Calculated properties

Formula & Symmetry & Method & Remark & Result \\
\hline
Ni$_5$Ag$_3$ & No. 65 & r²SCAN & - & ρ 9.854 g/cm³; nearest-neighbor distance averaged over all atoms 2.588 Å; a 7.443 Å; lattice parameter b 7.591 Å; unit-cell edge length c 3.681 Å; mean distance between the silver site and the 12 closest atoms 2.650 Å \\
HfZrSi2C4 & P3m1 & r2SCAN-L & doubtful & effective mass of electrons 0.70 m0 \\